Ga4PAs2Sb (Pmm2)
functional: HSE06
remark: doubtful: it includes the strain energy of another functional's geometry
formation energy: -0.40 eV per atom

In2SbGaAlAs5 (Cm)
functional: PBEsol
maximum zone-centre vibrational frequency of the computational cell: 341.6 1/cm

RbCdSbCl6 (P312)
functional: DD-RSH-CAM
calculated energy band gap: 5.77 eV

LiH (lithium hydride) (R3m), (0001) plane strained biaxially by -4.5%
functional: r2SCAN
lattice strain perpendicular to the (0001) planes: -0.850 %